DFT results

LaPt [Fm-3m], (110) surface, 12.6 Å film by DFT-PBEsol → work function 3.3 eV
(110)-oriented Ca4 Mg1 surface [I4/m], film 13.6 angstroms in thickness by DFT-HSE06 → work function 2.8 eV
(11-20)-oriented Cr1 Rh3 surface [P-6m2], film 5.3 angstroms in thickness by r2SCAN+rVV10 → work function 4.6 eV
(11-20)-oriented Co2 Ni1 Ru1 surface [P-6m2], film 5.1 angstroms in thickness by DFT-PBEsol → work function 4.6 eV
(110)-oriented Cr1 W3 surface [Fm-3m], film 4.4 angstroms in thickness by vdW-DF-cx → work function 4.4 eV
(100)-oriented Al2 Ga1 Mn1 surface [I4/mmm], film 5.6 angstroms in thickness by DFT-PBEsol → work function 4.6 eV
Sr2MgZn [Fm-3m], (110) surface, 11.2 Å film by r2SCAN+D3(BJ)-ATM → work function 2.8 eV
(10-10)-oriented C1 N2 Zr6 surface [P-31m], film 14.7 angstroms in thickness by r2SCAN+SOC → work function 3.1 eV
(11-20)-oriented Ba1 Co1 La2 surface [P-3m1], film 4.1 angstroms in thickness by DFT-PBEsol → work function 2.6 eV
Au1 Ca1 Ga2 Pd1, (100) thin film, thickness t ≈ 8 Å (ordered-cell indices), Cu substitution at the outermost Au sites by DFT-HSE06 → work function 3.6 eV
tolbachite (copper(II) chloride), freestanding sheet, layer count 2 by rev-vdW-DF2 → work function 6.7 eV
(100)-oriented Ga1 Ge1 Ir2 La1 surface [P4/nmm], film 6.3 angstroms in thickness by rev-vdW-DF2 → work function 4.1 eV